compound; space group; method; CIELAB lightness L*; a*; b*; metric chroma C*ab
Cu5Ag; Cmmm, orthorhombic; r²SCAN; 85; 1; 9; 9